Q: What does DFT (r2SCAN) give for the point defect Sr_{La} in NbLaBa2O6 [C2/m] (1 in 4)?
A: The computed maximum bandgap in the neighbourhood of the Fermi energy is 3.573 eV and the computed HOMO-LUMO gap is 0.000 eV.

Task: estimate the DFT (LDA) result for ordered BaI0.25Cl1.75 [Pm] (remark: doubtful).
Answer: hole effective mass (harmonic mean over directions) 1.437 m_e

Q: What does hybrid DFT (HSE06) give for the (111) surface of vacancy-ordered double perovskite Cs2TeCl6 [Fm-3m] (18.7 Å film)?
A: The ionization potential (IP) is 6.74 eV.

Q: What does DFT (LDA) give for a slab cut parallel to the (110) plane of BiNa (about 12 Å thick ({100} on the underlying cubic axes))?
A: The WF is 3.76 eV.